DFT results

We ran DFT (PBEsol) on P_Mo (4-fold site) in beta′-molybdenum trioxide in P21/c, monoclinic (1 in 8) and found that its total magnetization of the cell is 1 μB and its highest spin magnetic moment among all atomic sites is 0.379 μB. When Cd substituting for Lu in LiLuC2O6 in R-3 (1 in 4) is calculated with MVS, the total magnetization of the cell is 0.997 μB and the highest spin magnetic moment among all atomic sites is 0.073 μB. We ran DFT (PBEsol) on Zr_In in D019 Ni3In (1 in 6) (remark: doubtful) and found that its total magnetization of the cell is 1.344 μB. When Rb substituting for Ba in rhombohedral BaTiO3 in R3m (1 in 9) is calculated with DFT (PBEsol) (remark: doubtful), the total magnetization of the cell is 0.970 μB. We ran rVV10 on Hf substituting for Bi (site 1 of 3) in Bi3InSe6 in Cm (1 in 9) (remark: doubtful: the moment doesn't fit the electron count, so bands are partly filled on this k-mesh) and found that its total magnetization of the cell is 0.777 μB and its highest spin magnetic moment among all atomic sites is 0.065 μB. When Ir_W in Ba3W2O9 in R-3c, rhombohedral (1 in 4) is calculated with DFT (r2SCAN), the total magnetization of the cell is 3 μB. When Li_Zn (next to 4 S) in Mg2Zn2S3Se in R3m, rhombohedral (1 in 8) is calculated with DFT (PBEsol) (remark: doubtful: the moment doesn't fit the electron count, so bands are partly filled on this k-mesh), the total magnetization of the cell is 0.552 μB and the highest spin magnetic moment among all atomic sites is 0.048 μB. We ran BLYP on In_Ge in orthorhombic magnesium germanium nitride in Pna21, orthorhombic (1 in 8) and found that its total magnetization of the cell is 0.922 μB and its highest spin magnetic moment among all atomic sites is 0.174 μB. We ran WC on Ti_Ge in alpha-germanium telluride (1 in 16) and found that its total magnetization of the cell is 2 μB and its highest spin magnetic moment among all atomic sites is 1.205 μB. When Pb_In (site 3 of 3) in InAlP2 in Pm, monoclinic (1 in 6) is calculated with HSE12 (remark: doubtful), the total magnetization of the cell is 0.000 μB and the highest spin magnetic moment among all atomic sites is 0.000 μB. We ran DFT (PBEsol) on Vac_O× (next to 3 Mg and 1 Ti) in inverse spinel magnesium orthotitanate in Imma, orthorhombic (28-atom cell) (remark: doubtful: the moment doesn't fit the electron count, so bands are partly filled on this k-mesh) and found that its total magnetization of the cell is 1.334 μB and its highest spin magnetic moment among all atomic sites is 0.149 μB. When Ir substituting for Si in chalcopyrite ZnSiP2 in I-42d (1 in 10) is calculated with DFT (PBEsol), the total magnetization of the cell is 1 μB and the highest spin magnetic moment among all atomic sites is 0.232 μB.